Computed values

Calculations on monoclinic In<sub>2</sub>SnBr<sub>2</sub>I<sub>2</sub> [C2/m, monoclinic] with DFT-HSE06 yield a computed lowest direct bandgap of 1.706 eV.

With GW (G0W0 from HSE06), we obtain for trigonal K<sub>2</sub>AgRhH<sub>6</sub> [P-3m1, trigonal] a computed lowest direct bandgap of 4.449 eV.